- alpha-Al2O3 (space group R-3c), Nb on Al's site, charge +2, no free-carrier scattering, 1e20 defects/cm³: PBEsol (partly with r²SCAN force constants) + T-matrix and Boltzmann transport (remark: the same calculation in r2SCAN missed its lab check on dopants that give free carriers; the defect's scattering is probably a little low) mean phonon-defect scattering rate τ⁻¹ at a frequency of 2 THz 1.5 ns⁻¹, mean phonon-defect scattering rate τ⁻¹ at a frequency of 3 THz 18 ns⁻¹, mean phonon-defect scattering rate τ⁻¹ at a frequency of 4 THz 320 ns⁻¹, mean phonon-defect scattering rate τ⁻¹ at a frequency of 6 THz 120 ns⁻¹, mean phonon-defect scattering rate τ⁻¹ at a frequency of 8 THz 140 ns⁻¹, mean phonon-defect scattering rate τ⁻¹ at a frequency of 12 THz 170 ns⁻¹